DFT results

formula & space group & method & result \\
\hline
RbBa2PaS5 & Immm & r2SCAN+rVV10 & electrons per atom (filled shells, Rb 4p) 6.0; band centre from the valence band top (filled shells, Rb 4p) -10.58 eV; electrons per atom (filled shells, Ba 5p) 6.0; band centre from the valence band top (filled shells, Ba 5p) -12.24 eV; electrons per atom (filled shells, Pa 6d) 2.9; electrons per atom (filled shells, Pa 5f) 1.7 \\
In$_{3}$PtRh$_{2}$La$_{3}$ & P-62m, #189 & r2SCAN meta-GGA & electrons per atom (filled shells, La 5d) 2.1; band centre from the Fermi level (filled shells, La 5d) -2.29 eV; electrons per atom (filled shells, La 4f) 0.2; band centre from the Fermi level (filled shells, La 4f) -1.60 eV; electrons per atom (filled shells, Rh 4d) 8.4; band centre from the Fermi level (filled shells, Rh 4d) -2.09 eV \\
Li5ReN4 & Pmmn & r2SCAN meta-GGA & electrons per atom (filled shells, Re 5d) 4.3; band centre from the valence band top (filled shells, Re 5d) -3.99 eV; electrons per atom (filled shells, N 2p) 4.4; band centre from the valence band top (filled shells, N 2p) -1.90 eV \\
HfNiCsS$_{3}$ & Cmcm, #63 & r2SCAN meta-GGA & electrons per atom (filled shells, Cs 5p) 6.0; band centre from the Fermi level (filled shells, Cs 5p) -9.27 eV; electrons per atom (filled shells, Ni 3d) 8.7; band centre from the Fermi level (filled shells, Ni 3d) -2.09 eV; electrons per atom (filled shells, Hf 5d) 2.8; electrons per atom (filled shells, S 3p) 4.8 \\
RhCaGe$_{2}$ & Immm, #71 & r2SCAN meta-GGA & electrons per atom (filled shells, Rh 4d) 8.5; band centre from the Fermi level (filled shells, Rh 4d) -2.62 eV; electrons per atom (filled shells, Ge 4s) 1.5; band centre from the Fermi level (filled shells, Ge 4s) -8.52 eV; electrons per atom (filled shells, Ge 4p) 2.9; band centre from the Fermi level (filled shells, Ge 4p) -2.87 eV \\
Pt$_{2}$TiMgSr & I-4m2, #119 & r2SCAN meta-GGA & electrons per atom (filled shells, Ti 3d) 2.9; band centre from the Fermi level (filled shells, Ti 3d) -2.18 eV; electrons per atom (filled shells, Pt 5d) 9.2; band centre from the Fermi level (filled shells, Pt 5d) -3.79 eV \\
C$_{10}$H$_{10}$Br$_{6}$N$_{2}$O$_{2}$U & P-1, #2 & r2SCAN+rVV10 & electrons per atom (filled shells, U 5f) 2.7; band centre from the valence band top (filled shells, U 5f) -1.68 eV; electrons per atom (filled shells, C 2p) 2.7; band centre from the valence band top (filled shells, C 2p) -5.16 eV; electrons per atom (filled shells, O 2p) 4.4; band centre from the valence band top (filled shells, O 2p) -2.76 eV \\
Pu$_{2}$YK$_{3}$S$_{6}$ & C2/m, #12 & r2SCAN+rVV10 & electrons per atom (filled shells, K 3p) 6.0; band centre from the valence band top (filled shells, K 3p) -14.07 eV; electrons per atom (filled shells, Y 4d) 1.7; electrons per atom (filled shells, Pu 6d) 2.0; electrons per atom (filled shells, Pu 5f) 5.3; band centre from the valence band top (filled shells, Pu 5f) -0.60 eV \\
CdTlCsSe$_{2}$ & C2/m, #12 & r2SCAN+rVV10 & electrons per atom (filled shells, Cs 5p) 5.9; band centre from the valence band top (filled shells, Cs 5p) -8.34 eV; electrons per atom (filled shells, Tl 6s) 1.8; band centre from the valence band top (filled shells, Tl 6s) -4.61 eV; electrons per atom (filled shells, Tl 6p) 1.2; electrons per atom (filled shells, Cd 4d) 10 \\
V12PtSn3 & Pmmm & r2SCAN meta-GGA & electrons per atom (filled shells, V 3d) 4.0; band centre from the Fermi level (filled shells, V 3d) -1.53 eV; electrons per atom (filled shells, Pt 5d) 8.8; band centre from the Fermi level (filled shells, Pt 5d) -4.48 eV; electrons per atom (filled shells, Sn 5s) 1.3; band centre from the Fermi level (filled shells, Sn 5s) -8.65 eV \\
CoAgRbBr$_{5}$ & C2/c, #15 & r2SCAN+U+rVV10 & electrons per atom (filled shells, Rb 4p) 6.0; band centre from the valence band top (filled shells, Rb 4p) -9.46 eV; electrons per atom (filled shells, Ag 4d) 9.6; band centre from the valence band top (filled shells, Ag 4d) -3.46 eV; electrons per atom (filled shells, Co 3d) 7.3; band centre from the valence band top (filled shells, Co 3d) -3.49 eV \\
C$_{6}$H$_{16}$Cl$_{6}$HfN$_{2}$S$_{2}$ & P2$_{1}$/c, #14 & r2SCAN+rVV10 & electrons per atom (filled shells, N 2p) 2.6; band centre from the valence band top (filled shells, N 2p) -4.71 eV; electrons per atom (filled shells, H 1s) 0.6; band centre from the valence band top (filled shells, H 1s) -4.76 eV; electrons per atom (filled shells, Hf 5d) 2.0; band centre from the valence band top (filled shells, Hf 5d) -2.08 eV \\
Sc$_{2}$CO & C2/c, #15 & r2SCAN meta-GGA & electrons per atom (filled shells, Sc 3d) 1.6; band centre from the Fermi level (filled shells, Sc 3d) -2.86 eV; electrons per atom (filled shells, C 2p) 3.5; band centre from the Fermi level (filled shells, C 2p) -1.63 eV; electrons per atom (filled shells, O 2p) 5.0; band centre from the Fermi level (filled shells, O 2p) -5.06 eV \\
C$_{12}$H$_{7}$Br$_{3}$O & P-1, #2 & r2SCAN+rVV10 & electrons per atom (filled shells, C 2p) 2.7; band centre from the valence band top (filled shells, C 2p) -4.75 eV; electrons per atom (filled shells, H 1s) 0.7; band centre from the valence band top (filled shells, H 1s) -5.68 eV; electrons per atom (filled shells, O 2p) 4.3; band centre from the valence band top (filled shells, O 2p) -4.89 eV \\
NpPaRb$_{2}$Te$_{4}$ & P2/m, #10 & r2SCAN+rVV10 & electrons per atom (filled shells, Np 5f) 4.2; band centre from the Fermi level (filled shells, Np 5f) -1.52 eV; electrons per atom (filled shells, Te 5s) 1.7; band centre from the Fermi level (filled shells, Te 5s) -11.53 eV; electrons per atom (filled shells, Te 5p) 4.6; band centre from the Fermi level (filled shells, Te 5p) -3.21 eV \\
InRhAg$_{2}$ & P4/mmm, #123 & r2SCAN meta-GGA & electrons per atom (filled shells, In 5p) 2.2; band centre from the Fermi level (filled shells, In 5p) -3.76 eV \\
C$_{10}$H$_{12}$Br$_{2}$CuN$_{4}$O$_{2}$ & P-1, #2 & r2SCAN+rVV10 & electrons per atom (filled shells, Cu 3d) 9.4; band centre from the valence band top (filled shells, Cu 3d) -2.39 eV; electrons per atom (filled shells, C 2p) 2.5; band centre from the valence band top (filled shells, C 2p) -5.93 eV; electrons per atom (filled shells, O 2p) 4.1; band centre from the valence band top (filled shells, O 2p) -5.12 eV \\
CsLaCo2Br8 & R-3 & r2SCAN+U+rVV10 & electrons per atom (filled shells, Cs 5p) 6.0; band centre from the valence band top (filled shells, Cs 5p) -6.80 eV; electrons per atom (filled shells, La 5d) 1.6; electrons per atom (filled shells, La 4f) 0.2; band centre from the valence band top (filled shells, La 4f) -1.59 eV; electrons per atom (filled shells, Co 3d) 7.3 \\
Rh$_{3}$La$_{6}$C & P2$_{1}$/c, #14 & r2SCAN meta-GGA & electrons per atom (filled shells, La 5d) 2.0; band centre from the Fermi level (filled shells, La 5d) -1.96 eV; electrons per atom (filled shells, La 4f) 0.2; band centre from the Fermi level (filled shells, La 4f) -1.80 eV; electrons per atom (filled shells, Rh 4d) 8.4; band centre from the Fermi level (filled shells, Rh 4d) -2.45 eV \\
InZn$_{2}$Au$_{4}$ & Cmcm, #63 & r2SCAN meta-GGA & electrons per atom (filled shells, In 5p) 2.5; band centre from the Fermi level (filled shells, In 5p) -3.98 eV \\
Nb2ZnIn & P4/mmm & r2SCAN meta-GGA & electrons per atom (filled shells, In 5p) 2.6; band centre from the Fermi level (filled shells, In 5p) -3.19 eV \\
AgSn5 & Cmmm & r2SCAN meta-GGA & electrons per atom (filled shells, Ag 4d) 9.8; band centre from the Fermi level (filled shells, Ag 4d) -4.90 eV; electrons per atom (filled shells, Sn 5s) 1.7; band centre from the Fermi level (filled shells, Sn 5s) -6.66 eV; electrons per atom (filled shells, Sn 5p) 2.4; band centre from the Fermi level (filled shells, Sn 5p) -3.36 eV \\
Nb$_{2}$HfB$_{6}$ & P6/mmm, #191 & r2SCAN meta-GGA & electrons per atom (filled shells, Hf 5d) 3.1; band centre from the Fermi level (filled shells, Hf 5d) -4.89 eV; electrons per atom (filled shells, Nb 4d) 4.1; band centre from the Fermi level (filled shells, Nb 4d) -4.41 eV; electrons per atom (filled shells, B 2p) 2.5; band centre from the Fermi level (filled shells, B 2p) -6.01 eV \\
stibnite-type BiSbSe$_{3}$ & - & r2SCAN+rVV10 & electrons per atom (filled shells, Bi 6s) 2.0; band centre from the valence band top (filled shells, Bi 6s) -10.27 eV; electrons per atom (filled shells, Bi 6p) 2.3; electrons per atom (filled shells, Sb 5s) 1.9; band centre from the valence band top (filled shells, Sb 5s) -8.18 eV; electrons per atom (filled shells, Sb 5p) 2.5 \\
Sn$_{2}$GaTi$_{5}$ & I4/mcm, #140 & r2SCAN meta-GGA & electrons per atom (filled shells, Ti 3d) 2.9; band centre from the Fermi level (filled shells, Ti 3d) -1.32 eV; electrons per atom (filled shells, Ga 4s) 1.1; band centre from the Fermi level (filled shells, Ga 4s) -6.82 eV; electrons per atom (filled shells, Ga 4p) 2.6; band centre from the Fermi level (filled shells, Ga 4p) -2.75 eV \\
Pd$_{4}$ScLa$_{2}$Si$_{3}$ & P-4m2, #115 & r2SCAN meta-GGA & electrons per atom (filled shells, Pd 4d) 9.2; band centre from the Fermi level (filled shells, Pd 4d) -3.86 eV; electrons per atom (filled shells, Si 3p) 3.0; band centre from the Fermi level (filled shells, Si 3p) -2.98 eV \\
CeKSiSe$_{4}$ & P2$_{1}$, #4 & r2SCAN+rVV10 & electrons per atom (filled shells, K 3p) 6.0; band centre from the valence band top (filled shells, K 3p) -14.27 eV; electrons per atom (filled shells, Ce 5d) 1.7; electrons per atom (filled shells, Ce 4f) 1.2; band centre from the valence band top (filled shells, Ce 4f) -0.25 eV; electrons per atom (filled shells, Si 3p) 2.3 \\
Sc$_{6}$GeSi$_{2}$Se$_{3}$ & C2/m, #12 & r2SCAN meta-GGA & electrons per atom (filled shells, Si 3p) 3.4; band centre from the Fermi level (filled shells, Si 3p) -1.66 eV; electrons per atom (filled shells, Se 4p) 4.8; band centre from the Fermi level (filled shells, Se 4p) -4.16 eV \\
AcBeKF$_{6}$ & P2$_{1}$/m, #11 & r2SCAN meta-GGA & electrons per atom (filled shells, K 3p) 6.0; band centre from the valence band top (filled shells, K 3p) -9.22 eV; electrons per atom (filled shells, Ac 6d) 0.8; band centre from the valence band top (filled shells, Ac 6d) -1.73 eV; electrons per atom (filled shells, Ac 5f) 0.4; band centre from the valence band top (filled shells, Ac 5f) -1.16 eV \\
YSn3 & I4/mmm & r2SCAN meta-GGA & electrons per atom (filled shells, Y 4d) 2.3; band centre from the Fermi level (filled shells, Y 4d) -2.52 eV; electrons per atom (filled shells, Sn 5s) 1.5; band centre from the Fermi level (filled shells, Sn 5s) -7.05 eV; electrons per atom (filled shells, Sn 5p) 2.5; band centre from the Fermi level (filled shells, Sn 5p) -3.06 eV \\
C$_{8}$H$_{20}$Br$_{2}$CoN$_{4}$O$_{4}$ & P2$_{1}$/c, #14 & r2SCAN+rVV10 & electrons per atom (filled shells, N 2p) 3.3; band centre from the valence band top (filled shells, N 2p) -5.33 eV; electrons per atom (filled shells, H 1s) 0.6; band centre from the valence band top (filled shells, H 1s) -5.70 eV; electrons per atom (filled shells, Co 3d) 7.3; band centre from the valence band top (filled shells, Co 3d) -1.77 eV \\
Ga$_{2}$Ca$_{5}$P$_{6}$ & Pbam, #55 & r2SCAN meta-GGA & electrons per atom (filled shells, Ga 4s) 1.1; band centre from the valence band top (filled shells, Ga 4s) -7.79 eV; electrons per atom (filled shells, Ga 4p) 2.0; electrons per atom (filled shells, P 3p) 4.4; band centre from the valence band top (filled shells, P 3p) -2.55 eV \\